Calculated properties

1. (111) surface of silicon with every outermost atom terminated by a single hydrogen atom, etch step (*Si)SiHCl2 → *SiCl + SiHCl(g) (SiHCl leaving), 1.15 nm² slab model: r2SCAN+rVV10 change in supercell dipole along the outward surface normal, from the pre-reaction surface to the post-reaction surface free of gaseous products 0.03 e Å
2. Ge(110), with one H on each top Ge atom, etch step (*Ge)(*GeH)2GeH + HBr(g) → (*Ge)(*GeH)2GeBr + H2(g) (HBr replacing H), 1.36 nm² cell: r2SCAN+rVV10 change in outward dipole moment per cell from the initial surface to the transition state -0.63 e Å, Hirshfeld charge on the reacting Ge atom at the transition state 0.16 e, Hirshfeld charge on the reacting Br atom at the transition state -0.29 e, change in supercell dipole along the outward surface normal, from the pre-reaction surface to the post-reaction surface free of gaseous products -0.18 e Å